r²SCAN predicts that VMnB2 (P21/m) has a formation energy of -0.62 eV/atom. r2SCAN+U gives Fe₆Ca₄O₁₃ (I4̄3m, cubic) a site magnetic moment (max.) of 3.71 μB, a saturation magnetisation μ_0M_s of 0.00 T and an energy change from FM to the most stable non-FM ordering of -271 meV per magnetic atom. HSE06 predicts that SnCs₂SbAs (Ima2, orthorhombic) has a theoretical VBM–CBM gap of 1.46 eV. r²SCAN gives NaCa₂CmSe₄ (I4/mmm, tetragonal) a formation energy of -2.09 eV/atom. r²SCAN gives PmZn6 (I4/mmm) a crystal density of 7.73 g/cm3 and a N(E_F) of 0.326 per eV per atom. r²SCAN predicts that Ce3Th2O10 (R-3m) has a shear modulus of elasticity of 83 GPa and a modulus of elasticity in tension of 219 GPa. PBE predicts that NaLiBeCl4 (I-4) has a crystal density of 1.66 g/cm3, a ΔE vs. competing phases of 12 meV/atom and an E_coh of 3.43 eV/atom. r2SCAN+U predicts that VMnF₆ (R3̄, rhombohedral) has a formation energy of -3.02 eV/atom. r²SCAN predicts that HfCs₂F₆ (P3̄m1, trigonal) has a formation energy of -3.72 eV/atom. r²SCAN gives NiLaSb₂ (P4/nmm, tetragonal) a crystal density of 7.43 g/cm3, a ΔE vs. competing phases of 43 meV/atom, an E_coh of 4.27 eV/atom and a N(E_F) of 0.66 per eV per atom. HSEsol gives AlCdGeN₃ (P2₁, monoclinic) a theoretical VBM–CBM gap of 3.00 eV. r²SCAN gives β-NaFeO2-type GaLiS₂ a formation energy of -1.19 eV/atom.